## ordered Sc0.75In0.25N [Cmmm]
GGA-PBEsol results
longest N bond length in the first coordination shell: 2.331 Å

## Sn2PbBaO6 [Amm2]
rev-vdW-DF2 results
cell volume per atom: 14.2 Å^3/atom

## Ti4Zn3SnO12 [Im-3]
HSE results
calculated lowest direct bandgap: 2.284 eV

## tetragonal Mo2N
r²SCAN results
a-axis length: 4.263 Å
unit-cell parameter c: 7.926 Å
volumetric mass density: 9.497 g/cm3
⟨dNN⟩: 2.092 Å
smallest first-neighbour distance of nitrogen: 2.092 Å
longest N bond length in the first coordination shell: 2.134 Å
experiment: a = 4.21, c = 8.06 Å (tetragonal), density 9.3 g/cm³ (β, tetragonal)